Within HSE06 on r2SCAN geometries, an O atom (bonded to 2 In and 1 Zn; 3.20 Å from the defect) at an O vacancy (charge +2; the missing O was bonded to 3 In and 1 Ga; nearest metals Ga at 2.1 Å, In at 2.3 Å, In at 2.6 Å, In at 2.6 Å and Ga at 3.3 Å) in low-density amorphous InGaZnO4 (5.53 g/cm³) (remark: such values missed their lab check; a learned potential made the glass; includes a lasting rearrangement of the glass) is found to have a ¹⁷O C_Q of 5.04 MHz. An O atom (bonded to 4 In at 2.15 to 2.18 Å) in amorphous In-Ga-Zn oxide (In:Ga:Zn = 4:1:1) (defect-free, quenched sample 4) was studied in LAK on r2SCAN geometries (remark: such values missed their lab check; a learned potential made the glass), where its ¹⁷O C_Q equals 2.33 MHz. An O atom (bonded to 3 In at 2.06 to 2.19 Å) in In-Ga-Zn oxide (amorphous, 10:1:1 metal atomic ratio) (melt-quench model no. 1, without defects) was studied in HSE06 on r2SCAN geometries (remark: such values missed their lab check; a learned potential made the glass), where its ¹⁷O C_Q equals 2.18 MHz. Within HSE06 on r2SCAN geometries, an O atom (bonded to 3 In and 1 Ga; to 4 In without the defect; 2.92 Å from the defect) at an O vacancy holding one H (charge +1; as H on metal; the missing O was bonded to 1 In, 1 Ga and 1 Zn; nearest metals Zn at 1.7 Å, In at 2.1 Å, Ga at 2.5 Å, Ga at 3.0 Å and Zn at 3.6 Å) in In-Ga-Zn oxide (amorphous, 2:1:1 metal atomic ratio) (remark: such values missed their lab check; a learned potential made the glass; includes a lasting rearrangement of the glass) is found to have a ¹⁷O C_Q of 3.80 MHz.